Formula	Symmetry	Case	Method	Remark	Result
GaIn3N3Sb	Pm	-	DFT-r2SCAN	-	density of states within about 0.2 eV of the Fermi energy 0.176 states/eV per atom
AuPdPtZr	Pmmm	-	DFT-PBEsol	-	density of states within about 0.2 eV of the Fermi energy 1.179 states/eV per atom; Fermi velocity averaged over the Fermi surface 2.164 10⁵ m/s
AlGa2AsSb2	P3m1	uniaxial [0001] strain of +0.75%	LAK	-	density of states within about 0.2 eV of the Fermi energy 0.019 states/eV per atom
TaMoVCrC2	P4mm	-1% uniaxial strain along [110]	MS-PBEl	-	density of states within about 0.2 eV of the Fermi energy 0.508 states/eV per atom; E_strain 2.279 meV atom⁻¹; uniaxial normal stress (compression negative) -6.075 GPa
Pt2TaS3Se3	P3m1	uniaxial [1-100] strain of -1.6%	optB86b-vdW	-	density of states within about 0.2 eV of the Fermi energy 0.248 states/eV per atom
Al8Mg	I4/mmm	-	DFT-PBEsol	doubtful	density of states within about 0.2 eV of the Fermi energy 0.372 states/eV per atom
InIr2Y2	Immm	(100) in-plane biaxial strain of +1.5%	DFT (LDA)	-	density of states within about 0.2 eV of the Fermi energy 0.649 states/eV per atom; E_strain 4.674 meV atom⁻¹; average in-plane stress (σxx + σyy)/2 (tensile > 0) 2.341 GPa
AlWC2	P3m1	-	optB88-vdW	-	density of states within about 0.2 eV of the Fermi energy 0.467 states/eV per atom; Fermi velocity averaged over the Fermi surface 3.011 10⁵ m/s
Heusler InCu2Sc	Fm-3m	-	LDA+U	-	density of states within about 0.2 eV of the Fermi energy 0.357 states/eV per atom; Fermi velocity averaged over the Fermi surface 6.009 10⁵ m/s
Pd3Si2	P-3m1	-	DFT (LDA)	-	density of states within about 0.2 eV of the Fermi energy 0.483 states/eV per atom
AuNi4	R-3m	2 GPa	DFT (LDA)	-	density of states within about 0.2 eV of the Fermi energy 1.635 states/eV per atom; spin polarisation near the Fermi level -75.63 %; largest atomic spin magnetic moment 0.626 μB
NiRuCa2Ge2	P-4m2	-	r²SCAN+rVV10	-	density of states within about 0.2 eV of the Fermi energy 0.563 states/eV per atom
Mg6InSn	P-6m2	-	AM05	-	density of states within about 0.2 eV of the Fermi energy 0.379 states/eV per atom
Co3Ga2Ge2	Immm	-	HLE17	-	density of states within about 0.2 eV of the Fermi energy 0.573 states/eV per atom
TaTiSi2P2	P4mm	-	LDA (VWN)	-	density of states within about 0.2 eV of the Fermi energy 0.244 states/eV per atom
Bi2In4Ba	C2/m	-	DFT-PBEsol	-	density of states within about 0.2 eV of the Fermi energy 0.491 states/eV per atom; shear modulus (VRH average) 14.44 GPa; VRH-averaged elastic modulus E 37.21 GPa; ν_VRH 0.288; longitudinal sound velocity vl (polycrystalline) 2.464 km s⁻¹; transverse sound velocity vt of the polycrystalline aggregate 1.343 km s⁻¹
SnTi4C2Se	P-6m2	in the Zr4SnC2Se lattice	TPSS	-	density of states within about 0.2 eV of the Fermi energy 0.565 states/eV per atom
InGa4As2Sb3	R3m	+1.5% uniaxial strain along [0001]	DFT-r2SCAN	-	density of states within about 0.2 eV of the Fermi energy 0.023 states/eV per atom; E_strain 2.040 meV atom⁻¹; uniaxial normal stress (compression negative) 1.581 GPa
WAg2Ni	P4/mmm	-	DFT-PBEsol	-	density of states within about 0.2 eV of the Fermi energy 1.291 states/eV per atom; Fermi velocity averaged over the Fermi surface 2.671 10⁵ m/s
MoZr2	C2/m	-	LDA (VWN)	-	density of states within about 0.2 eV of the Fermi energy 1.381 states/eV per atom; Fermi velocity averaged over the Fermi surface 3.223 10⁵ m/s
SnMoW	I4/mmm	-	LDA (VWN)	-	density of states within about 0.2 eV of the Fermi energy 0.356 states/eV per atom
NbTiC2	P4/mmm	on the lattice of ZrTiC2	DFT-r2SCAN	-	density of states within about 0.2 eV of the Fermi energy 0.337 states/eV per atom; Fermi velocity averaged over the Fermi surface 6.209 10⁵ m/s; unscreened plasma energy averaged over polarisation directions 5.686 eV; basal-plane Drude plasma energy ħω_p 5.620 eV; unscreened plasma frequency along c 5.817 eV; ρ0λ averaged over transport directions 10.24 10⁻¹⁶ Ω m²
Ni2AuSn2	P3m1	at 6 GPa	DFT-r2SCAN	-	density of states within about 0.2 eV of the Fermi energy 0.364 states/eV per atom
Ru2Nb2CN	Pm	in the Mo2Ru2CN lattice	vdW-DF2	-	density of states within about 0.2 eV of the Fermi energy 0.810 states/eV per atom
WGe2	I4/mmm	(001) in-plane biaxial strain of -2%	OFR2	-	density of states within about 0.2 eV of the Fermi energy 0.285 states/eV per atom; Fermi velocity averaged over the Fermi surface 4.827 10⁵ m/s; E_strain 18.06 meV atom⁻¹; average in-plane stress (σxx + σyy)/2 (tensile > 0) -8.925 GPa
Co2N	Pnnm	+3.6% shear strain between [010] and [100]	DFT (LDA)	-	density of states within about 0.2 eV of the Fermi energy 0.864 states/eV per atom
Zn2Ir4NbHf	P4/mmm	-	DFT-PBEsol	-	density of states within about 0.2 eV of the Fermi energy 0.315 states/eV per atom; shear modulus (VRH average) 87.33 GPa; VRH-averaged elastic modulus E 234.4 GPa; elastic modulus C11 326.3 GPa; elastic modulus C12 180.3 GPa; elastic modulus C13 227.2 GPa
GaNi4La	Cmmm	-	LAK	-	density of states within about 0.2 eV of the Fermi energy 0.457 states/eV per atom
Hf2SbS	R3m	-	DFT-r2SCAN	-	density of states within about 0.2 eV of the Fermi energy 0.572 states/eV per atom; Fermi velocity averaged over the Fermi surface 5.165 10⁵ m/s; unscreened plasma energy averaged over polarisation directions 4.880 eV; basal-plane Drude plasma energy ħω_p 4.844 eV; unscreened plasma frequency along c 4.953 eV; ρ0λ averaged over transport directions 12.29 10⁻¹⁶ Ω m²
InFeMn2	P4/mmm	-	LDA (VWN)	-	density of states within about 0.2 eV of the Fermi energy 1.116 states/eV per atom; Fermi velocity averaged over the Fermi surface 2.202 10⁵ m/s; spin polarisation near the Fermi level 11.87 %; largest atomic spin magnetic moment 2.374 μB
Mn8Co	I4/mmm	-	DFT (LDA)	not the ground state; doubtful	density of states within about 0.2 eV of the Fermi energy 1.596 states/eV per atom
Ir2TaTi	Pm	-	DFT-r2SCAN	-	density of states within about 0.2 eV of the Fermi energy 0.610 states/eV per atom; Fermi velocity averaged over the Fermi surface 3.726 10⁵ m/s; unscreened plasma energy averaged over polarisation directions 4.235 eV; ρ0λ averaged over transport directions 13.05 10⁻¹⁶ Ω m²